Simulation summary

MnCr2VO6 (P1); r2SCAN+U; compression modulus 205 GPa
glaserite-type K3HoV2O8; DFT (r2SCAN); mean Bader atomic volume of potassium 19.5 Å^3; mean Bader atomic volume of holmium 13.0 Å^3; mean Bader atomic volume of vanadium 7.5 Å^3; mean Bader atomic volume of oxygen 17.5 Å^3